Relaxed structures from a DFT study of these cases:
- the etch step (*Si)2(*SiH)SiI + I(g) → (*Si)2SiI2 + *SiH• (I• breaking the Si-Si dimer bond) on Si(100)-(2×1), with one H on each dimer atom
- the etch step I(g) → I (on its neighbour Si), with the surface's Si-Si (the named bond) parted, and Si-H formed (the first reaction of I• near the Si-Si dimer bond of (*Si)2(*SiH)SiI) on Si(100)-(2×1), with one H on each dimer atom

They can include metastable forms and reference structures, such as a clean host or a free molecule. Learned potentials proposed many of the starting structures, and made any amorphous part.

A slab (H23ISi56), relaxed in r2SCAN+rVV10 with the first 32 atoms held:
80
Lattice="10.8715 0 0 0 10.8715 0 0 0 27.5" pbc="T T F"
H 0.806 0.806 6.005
H 6.239 0.804 6
H 1.912 1.912 6.005
H 7.35 1.914 6
H 3.524 3.524 6.005
H 8.957 3.522 6
H 4.63 4.63 6.005
H 10.068 4.632 6
H 0.804 6.239 6
H 6.242 6.242 6.005
H 7.348 7.348 6.005
H 1.914 7.35 6
H 3.522 8.957 6
H 8.959 8.959 6.005
H 4.632 10.068 6
H 10.066 10.066 6.005
Si 0 0 6.928
Si 5.436 0 6.928
Si 2.718 2.718 6.928
Si 8.154 2.718 6.928
Si 0 5.436 6.928
Si 5.436 5.436 6.928
Si 2.718 8.154 6.928
Si 8.154 8.154 6.928
Si 4.077 1.359 8.287
Si 9.513 1.359 8.287
Si 1.359 4.077 8.287
Si 6.795 4.077 8.287
Si 4.077 6.795 8.287
Si 9.513 6.795 8.287
Si 1.359 9.513 8.287
Si 6.795 9.513 8.287
Si 8.132 0.022 9.644
Si 5.461 2.693 9.641
Si 10.849 2.742 9.644
Si 8.175 5.413 9.642
Si 2.695 5.459 9.643
Si 0.022 8.13 9.643
Si 5.412 8.177 9.643
Si 2.74 10.848 9.641
Si 1.357 1.355 10.917
Si 4.078 4.075 10.914
Si 6.798 6.797 10.915
Si 9.512 9.512 10.92
Si 6.795 1.358 11.086
Si 9.511 4.077 11.082
Si 1.358 6.797 11.083
Si 4.078 9.516 11.082
Si 2.722 2.715 12.228
Si 5.441 5.431 12.228
Si 8.153 8.153 12.237
Si 0.001 10.87 12.237
Si 8.155 2.717 12.487
Si 10.865 5.441 12.482
Si 2.713 8.16 12.481
Si 5.436 10.869 12.486
Si 9.592 1.282 13.727
Si 4.001 1.432 13.726
Si 1.422 3.994 13.709
Si 6.722 4.155 13.727
Si 4.162 6.733 13.709
Si 9.435 6.874 13.733
Si 6.871 9.434 13.73
Si 1.282 9.59 13.734
Si 0.51 2.211 14.948
Si 4.931 3.223 14.944
Si 3.227 4.928 14.892
Si 8.659 10.367 14.948
Si 2.213 0.509 14.952
Si 7.643 5.945 14.951
Si 5.94 7.648 14.953
Si 10.363 8.664 14.953
H 2.597 0.132 16.344
H 0.128 2.601 16.337
H 8.019 5.569 16.346
H 5.545 8.026 16.34
H 10.738 8.294 16.349
H 8.278 10.751 16.339
H 5.276 2.876 16.353
I 2.545 5.608 17.179

A slab (H23I2Si56, net moment 1 μB), relaxed in r2SCAN+rVV10 with the first 32 atoms held:
81
Lattice="10.8715 0 0 0 10.8715 0 0 0 27.5" pbc="T T F"
H 0.806 0.806 6.005
H 6.239 0.804 6
H 1.912 1.912 6.005
H 7.35 1.914 6
H 3.524 3.524 6.005
H 8.957 3.522 6
H 4.63 4.63 6.005
H 10.068 4.632 6
H 0.804 6.239 6
H 6.242 6.242 6.005
H 7.348 7.348 6.005
H 1.914 7.35 6
H 3.522 8.957 6
H 8.959 8.959 6.005
H 4.632 10.068 6
H 10.066 10.066 6.005
Si 0 0 6.928
Si 5.436 0 6.928
Si 2.718 2.718 6.928
Si 8.154 2.718 6.928
Si 0 5.436 6.928
Si 5.436 5.436 6.928
Si 2.718 8.154 6.928
Si 8.154 8.154 6.928
Si 4.077 1.359 8.287
Si 9.513 1.359 8.287
Si 1.359 4.077 8.287
Si 6.795 4.077 8.287
Si 4.077 6.795 8.287
Si 9.513 6.795 8.287
Si 1.359 9.513 8.287
Si 6.795 9.513 8.287
Si 8.116 0.028 9.649
Si 10.854 2.743 9.643
Si 2.702 5.439 9.639
Si 8.18 5.412 9.64
Si 0.02 8.136 9.642
Si 5.413 8.186 9.64
Si 2.743 10.852 9.642
Si 5.457 2.692 9.651
Si 1.377 1.374 10.918
Si 4.074 4.061 10.937
Si 6.805 6.809 10.902
Si 9.511 9.526 10.917
Si 6.774 1.355 11.11
Si 9.514 4.074 11.081
Si 1.356 6.776 11.054
Si 4.082 9.524 11.085
Si 0.01 0.03 12.221
Si 5.452 5.443 12.205
Si 8.156 8.164 12.234
Si 2.718 2.706 12.285
Si 2.731 8.121 12.432
Si 5.408 -0.001 12.541
Si 8.163 2.712 12.485
Si 10.865 5.448 12.476
Si 1.213 9.471 13.584
Si 9.608 1.286 13.736
Si 1.421 4.027 13.731
Si 6.735 4.174 13.693
Si 4.18 6.733 13.692
Si 9.427 6.87 13.724
Si 6.879 9.437 13.74
Si 3.981 1.447 13.832
Si 4.974 3.277 14.946
Si 3.237 4.964 14.906
Si 7.648 5.94 14.945
Si 10.37 8.647 14.938
Si 8.681 10.361 14.949
Si 0.429 2.32 15.014
Si 5.949 7.646 14.953
Si 2.317 0.914 15.47
H 2.04 10.34 15.704
H 10.781 2.818 16.32
H 5.415 2.977 16.333
H 8.034 5.543 16.331
H 5.545 8.019 16.339
H 10.801 8.288 16.319
H 8.316 10.737 16.346
I 2.538 5.807 17.125
I 3.018 1.581 17.776

A slab (H23I2Si56, net moment 1 μB), relaxed in r2SCAN+rVV10 with the first 32 atoms held:
81
Lattice="10.8715 0 0 0 10.8715 0 0 0 27.5" pbc="T T F"
H 0.806 0.806 6.005
H 6.239 0.804 6
H 1.912 1.912 6.005
H 7.35 1.914 6
H 3.524 3.524 6.005
H 8.957 3.522 6
H 4.63 4.63 6.005
H 10.068 4.632 6
H 0.804 6.239 6
H 6.242 6.242 6.005
H 7.348 7.348 6.005
H 1.914 7.35 6
H 3.522 8.957 6
H 8.959 8.959 6.005
H 4.632 10.068 6
H 10.066 10.066 6.005
Si 0 0 6.928
Si 5.436 0 6.928
Si 2.718 2.718 6.928
Si 8.154 2.718 6.928
Si 0 5.436 6.928
Si 5.436 5.436 6.928
Si 2.718 8.154 6.928
Si 8.154 8.154 6.928
Si 4.077 1.359 8.287
Si 9.513 1.359 8.287
Si 1.359 4.077 8.287
Si 6.795 4.077 8.287
Si 4.077 6.795 8.287
Si 9.513 6.795 8.287
Si 1.359 9.513 8.287
Si 6.795 9.513 8.287
Si 8.129 0.023 9.644
Si 5.459 2.693 9.644
Si 10.851 2.741 9.645
Si 8.178 5.412 9.641
Si 2.694 5.457 9.644
Si 0.022 8.13 9.643
Si 5.411 8.18 9.643
Si 2.741 10.851 9.643
Si 1.36 1.359 10.921
Si 4.075 4.072 10.918
Si 6.799 6.799 10.911
Si 9.512 9.512 10.916
Si 6.792 1.358 11.088
Si 9.512 4.077 11.083
Si 1.358 6.793 11.083
Si 4.077 9.518 11.084
Si 2.725 2.71 12.245
Si 5.444 5.431 12.22
Si 8.155 8.153 12.234
Si 10.87 10.869 12.23
Si 5.433 0.001 12.495
Si 8.157 2.715 12.482
Si 10.866 5.439 12.486
Si 2.709 8.164 12.477
Si 9.593 1.282 13.721
Si 1.411 3.983 13.724
Si 6.724 4.157 13.717
Si 4.168 6.741 13.697
Si 9.435 6.874 13.732
Si 6.874 9.435 13.727
Si 1.28 9.595 13.727
Si 3.996 1.428 13.754
Si 3.247 4.916 14.856
Si 7.648 5.94 14.949
Si 5.947 7.645 14.95
Si 10.365 8.664 14.949
Si 8.662 10.367 14.945
Si 2.202 0.499 14.974
Si 0.496 2.202 14.971
Si 4.956 3.216 14.956
H 2.575 0.069 16.35
H 0.07 2.604 16.338
H 8.021 5.555 16.341
H 5.548 8.022 16.336
H 10.741 8.289 16.344
H 8.282 10.749 16.337
H 5.334 2.903 16.359
I 2.603 5.728 17.147
I 2.706 2.75 18.433

A slab (H23I2Si56, net moment 1 μB), relaxed in r2SCAN+rVV10 with the first 32 atoms held:
81
Lattice="10.8715 0 0 0 10.8715 0 0 0 25" pbc="T T F"
H 0.806 0.806 6.005
H 6.239 0.804 6
H 1.912 1.912 6.005
H 7.35 1.914 6
H 3.524 3.524 6.005
H 8.957 3.522 6
H 4.63 4.63 6.005
H 10.068 4.632 6
H 0.804 6.239 6
H 6.242 6.242 6.005
H 7.348 7.348 6.005
H 1.914 7.35 6
H 3.522 8.957 6
H 8.959 8.959 6.005
H 4.632 10.068 6
H 10.066 10.066 6.005
Si 0 0 6.928
Si 5.436 0 6.928
Si 2.718 2.718 6.928
Si 8.154 2.718 6.928
Si 0 5.436 6.928
Si 5.436 5.436 6.928
Si 2.718 8.154 6.928
Si 8.154 8.154 6.928
Si 4.077 1.359 8.287
Si 9.513 1.359 8.287
Si 1.359 4.077 8.287
Si 6.795 4.077 8.287
Si 4.077 6.795 8.287
Si 9.513 6.795 8.287
Si 1.359 9.513 8.287
Si 6.795 9.513 8.287
Si 8.116 0.028 9.649
Si 10.854 2.743 9.643
Si 2.702 5.439 9.64
Si 8.18 5.412 9.64
Si 0.021 8.136 9.642
Si 5.413 8.186 9.64
Si 2.743 10.852 9.642
Si 5.457 2.692 9.651
Si 1.377 1.374 10.918
Si 4.074 4.061 10.937
Si 6.805 6.809 10.902
Si 9.511 9.526 10.917
Si 6.774 1.355 11.11
Si 9.514 4.074 11.081
Si 1.357 6.776 11.054
Si 4.082 9.525 11.085
Si 0.01 0.03 12.221
Si 5.452 5.443 12.205
Si 8.156 8.164 12.234
Si 2.718 2.705 12.286
Si 2.731 8.122 12.433
Si 5.408 -0.001 12.541
Si 8.163 2.712 12.485
Si 10.866 5.448 12.476
Si 1.214 9.473 13.585
Si 9.608 1.286 13.736
Si 1.421 4.027 13.731
Si 6.736 4.174 13.693
Si 4.18 6.734 13.692
Si 9.428 6.871 13.724
Si 6.879 9.437 13.74
Si 3.981 1.447 13.833
Si 4.974 3.277 14.947
Si 3.238 4.964 14.906
Si 7.648 5.94 14.945
Si 10.37 8.648 14.938
Si 8.681 10.361 14.949
Si 0.429 2.32 15.014
Si 5.949 7.646 14.953
Si 2.317 0.913 15.47
H 2.04 10.34 15.708
H 10.781 2.818 16.32
H 5.416 2.977 16.334
H 8.035 5.544 16.331
H 5.546 8.019 16.339
H 10.8 8.288 16.319
H 8.315 10.737 16.346
I 2.538 5.808 17.125
I 3.018 1.585 17.776

A slab (H23I2Si56, net moment 1 μB), relaxed in r2SCAN+rVV10 with the first 32 atoms held:
81
Lattice="10.8715 0 0 0 10.8715 0 0 0 25" pbc="T T F"
H 0.806 0.806 6.005
H 6.239 0.804 6
H 1.912 1.912 6.005
H 7.35 1.914 6
H 3.524 3.524 6.005
H 8.957 3.522 6
H 4.63 4.63 6.005
H 10.068 4.632 6
H 0.804 6.239 6
H 6.242 6.242 6.005
H 7.348 7.348 6.005
H 1.914 7.35 6
H 3.522 8.957 6
H 8.959 8.959 6.005
H 4.632 10.068 6
H 10.066 10.066 6.005
Si 0 0 6.928
Si 5.436 0 6.928
Si 2.718 2.718 6.928
Si 8.154 2.718 6.928
Si 0 5.436 6.928
Si 5.436 5.436 6.928
Si 2.718 8.154 6.928
Si 8.154 8.154 6.928
Si 4.077 1.359 8.287
Si 9.513 1.359 8.287
Si 1.359 4.077 8.287
Si 6.795 4.077 8.287
Si 4.077 6.795 8.287
Si 9.513 6.795 8.287
Si 1.359 9.513 8.287
Si 6.795 9.513 8.287
Si 8.127 0.02 9.649
Si 5.458 2.689 9.647
Si 10.852 2.738 9.647
Si 8.173 5.418 9.646
Si 2.698 5.455 9.647
Si 0.018 8.135 9.647
Si 5.415 8.18 9.648
Si 2.745 10.851 9.646
Si 1.37 1.362 10.926
Si 4.073 4.062 10.924
Si 6.802 6.809 10.93
Si 9.5 9.507 10.931
Si 6.776 1.339 11.09
Si 9.5 4.068 11.076
Si 1.367 6.805 11.077
Si 4.097 9.535 11.086
Si 5.44 5.428 12.222
Si 0.002 10.87 12.228
Si 2.745 2.69 12.264
Si 8.131 8.177 12.276
Si 8.136 2.698 12.483
Si 10.865 5.441 12.459
Si 2.734 8.179 12.479
Si 5.437 10.87 12.556
Si 9.579 1.272 13.71
Si 1.413 4.001 13.687
Si 6.71 4.138 13.715
Si 4.173 6.744 13.693
Si 9.445 6.864 13.714
Si 1.297 9.601 13.717
Si 4.011 1.424 13.853
Si 6.857 9.447 13.861
Si 0.461 2.246 14.937
Si 3.192 4.974 14.88
Si 7.681 5.892 14.938
Si 10.414 8.626 14.94
Si 2.139 0.535 14.996
Si 4.903 3.294 14.99
Si 5.969 7.568 14.994
Si 8.74 10.339 14.992
H 0.06 2.653 16.314
H 8.073 5.491 16.319
H 10.807 8.241 16.326
I 5.461 0.011 16.411
H 2.357 0.143 16.412
H 5.255 3.116 16.42
H 5.561 7.778 16.406
H 8.54 10.736 16.408
I 2.483 5.682 17.141

A slab (H23I2Si56, net moment 1 μB), relaxed in r2SCAN+rVV10 with the first 32 atoms held:
81
Lattice="10.8715 0 0 0 10.8715 0 0 0 27.5" pbc="T T F"
H 0.806 0.806 6.005
H 6.239 0.804 6
H 1.912 1.912 6.005
H 7.35 1.914 6
H 3.524 3.524 6.005
H 8.957 3.522 6
H 4.63 4.63 6.005
H 10.068 4.632 6
H 0.804 6.239 6
H 6.242 6.242 6.005
H 7.348 7.348 6.005
H 1.914 7.35 6
H 3.522 8.957 6
H 8.959 8.959 6.005
H 4.632 10.068 6
H 10.066 10.066 6.005
Si 0 0 6.928
Si 5.436 0 6.928
Si 2.718 2.718 6.928
Si 8.154 2.718 6.928
Si 0 5.436 6.928
Si 5.436 5.436 6.928
Si 2.718 8.154 6.928
Si 8.154 8.154 6.928
Si 4.077 1.359 8.287
Si 9.513 1.359 8.287
Si 1.359 4.077 8.287
Si 6.795 4.077 8.287
Si 4.077 6.795 8.287
Si 9.513 6.795 8.287
Si 1.359 9.513 8.287
Si 6.795 9.513 8.287
Si 8.132 0.022 9.645
Si 5.461 2.693 9.644
Si 10.866 2.735 9.644
Si 8.164 5.419 9.638
Si 2.692 5.462 9.647
Si 0.022 8.131 9.645
Si 5.418 8.159 9.644
Si 2.735 10.862 9.638
Si 4.077 4.077 10.916
Si 9.513 9.512 10.923
Si 1.382 1.374 10.95
Si 9.518 4.085 11.043
Si 6.78 6.772 10.95
Si 4.069 9.507 11.043
Si 6.796 1.358 11.086
Si 1.356 6.798 11.091
Si 0.005 0.005 12.238
Si 8.149 8.149 12.238
Si 2.75 2.749 12.281
Si 5.405 5.403 12.281
Si 8.185 2.735 12.448
Si 5.419 10.84 12.448
Si 10.839 5.442 12.468
Si 2.712 8.186 12.468
Si 9.591 1.298 13.715
Si 4.007 1.387 13.727
Si 1.384 4.011 13.718
Si 6.767 4.147 13.727
Si 4.143 6.77 13.718
Si 9.428 6.876 13.739
Si 6.856 9.434 13.714
Si 1.277 9.597 13.739
Si 10.334 8.691 14.94
Si 8.641 10.384 14.914
Si 2.206 0.506 14.973
Si 0.501 2.213 14.961
Si 5.622 2.531 14.99
Si 2.933 5.22 14.961
Si 7.648 5.948 14.973
Si 5.941 7.652 14.961
H 6.649 1.505 15.339
H 0.117 2.6 16.349
H 5.554 8.037 16.349
H 8.28 10.745 16.316
H 2.584 0.124 16.364
H 8.03 5.57 16.363
H 10.642 8.383 16.362
I 1.91 6.244 16.955
I 4.864 3.29 17.221
